DFT results

Compound  System  Theory  Remark  Result
aluminum replacing silicon at the interface between type-A CoSi2(111) and Si(111)  at a coverage of 1.95 × 10¹⁴ atoms cm⁻²  hybrid DFT (HSE06)  an idealized interface; the same calculation in r2SCAN failed its lab check  electron barrier 0.32 eV; hole barrier 0.84 eV
HfO2(11-1) (P21/c)/RbHgF3(100) (Pm-3m) stack  -  r2SCAN+rVV10  -  work of separation 1.48 J/m²; shortest distance across 2.11 Å; interface dipole 1.54 eV
MoTa on amorphous ZrO2  -  DFT (r2SCAN)  a learned potential made the glass  work function of the parted electrode 4.079 eV; unrelaxed work of separation 3.239 J/m²
Pnma LaInO3(100) on Cmc21 HfGeTe4(010)  -  r2SCAN+rVV10  -  work of separation 0.40 J/m²; shortest distance across 2.74 Å; interface dipole -0.02 eV
interface of Ba0.5Pb0.5ZrO3 with BaZrO3, coherently strained to (001)-oriented Ba0.5Pb0.5ZrO3  -  a dielectric-dependent hybrid+SOC  -  hole barrier from the first layer into the second 0.706 eV; theoretical first layer's gap 4.388 eV; theoretical second layer's gap 5.237 eV
RuAl(110) (Pm-3m)/ZrS3(001) (P21/m) stack  -  r2SCAN+rVV10  this method failed a lab check: work of separation  work of separation 1.81 J/m²
BN(0001) (layered boron nitride type) covered by TiAl(101)  -  r2SCAN+rVV10  this method failed its lab check  work of separation 0.33 J/m²; work of adhesion (at most twice the metal's surface energy) 0.33 J/m²; contact angle 147 degrees
Si(001)/Er3Si5(11-21) heterointerface with C atoms occupying Si sites  at a coverage of 1.69 × 10¹⁴ atoms cm⁻²  hybrid DFT (HSE06)  another sort of site lies lower; a nearly equal site gives another shift; a coarse k-mesh; an idealized interface; the same calculation in r2SCAN failed its lab check  shift of the electron barrier (doped less clean) -0.13 eV
YRh5 on Ge(001)  -  DFT (r2SCAN)  -  interface energy -1.16 J/m²
ZrGe on O-terminated diamond(001)  -  DFT (r2SCAN)  -  interface energy -5.62 J/m²
W3Zr on top of Al2O3  -  r2SCAN with HSE06 band edges  a learned potential made the glass; doubtful  hole barrier 4.494 eV
Gd3Si5 contact to AlGaSb2(001)  -  DFT (r2SCAN)  -  interface energy 0.37 J/m²
AlP(110) (F-43m)/CuAlSe2(110) (I-42d) junction  -  r2SCAN+rVV10 with dielectric-dependent hybrid r2SCAN band edges  -  valence offset (film less substrate) -0.45 eV
ZrMo2O8(20-1) (C2/c)/BaZnOS(001) (Cmcm) stack  -  r2SCAN+rVV10  -  work of separation 0.78 J/m²; shortest distance across 2.08 Å; interface dipole 1.07 eV
substitutional B impurity (Ga or In site) at the In0.25Ga0.75N/GaN(0001) interface  at a coverage of 2.85 × 10¹⁴ atoms cm⁻²  hybrid DFT (HSE06)  -  segregation energy (from the interior of GaN) -0.65 eV; segregation energy (from the interior of In0.25Ga0.75N) -0.08 eV; partition energy (inside In0.25Ga0.75N less inside GaN) -0.57 eV; shift of the band offsets (In0.25Ga0.75N less GaN) -0.16 eV
amorphous SiO2 on GaN(0001)  -  r2SCAN with HSE06 band edges  a learned potential made the glass; doubtful; this method missed its lab check  photoemission threshold 6.21 eV
Zr3Cr on top of HfO2  -  DFT (r2SCAN)  a learned potential made the glass  work function of the parted electrode 3.385 eV; unrelaxed work of separation 3.542 J/m²
anti-CdI2-structured Nb2C(0001) covered by TiN(001)  -  r2SCAN+rVV10  -  work of separation 3.05 J/m²; work of adhesion (at most twice the metal's surface energy) 3.05 J/m²; contact angle 45 degrees; spacing 2.20 Å
P21 HfZrO4(001) [ferroelectric hafnia (100)] on P42/nmc ZrO2(001)  -  r2SCAN+rVV10 with HSE06 band edges  -  valence offset (film less substrate) 0.33 eV; conduction offset (film less substrate) 0.36 eV
Fd-3m ZnAl2S4(110) on Pn-3m Cu2O(110)  -  r2SCAN+rVV10 with HSE06 band edges  -  valence offset (film less substrate) -1.34 eV; conduction offset (film less substrate) 0.12 eV
CaCN2(01-12) (R-3m)/Zr3GeO8(001) (I-42m) junction  -  r2SCAN+rVV10 with HSE06 band edges  -  valence offset (film less substrate) 2.06 eV; conduction offset (film less substrate) 1.20 eV
AuGa2 contact to GaN(000-1)  -  r2SCAN with HSE06 band edges  this method failed its lab check  electron barrier 1.60 eV; hole barrier 1.56 eV
AuZn(100) (Pm-3m)/HfZrO4(001) (P21) [ferroelectric hafnia (100)] stack  -  r2SCAN+rVV10 with HSE06 band edges  this method failed a lab check: a barrier's change between two metals on one substrate  electron barrier 0.99 eV; hole barrier 4.73 eV
PtS2/WSe2 van der Waals heterostructure  -  r2SCAN+rVV10 with HSE06 band edges  this method failed a lab check: barrier for holes  hole barrier from the lower sheet into the upper 1.623 eV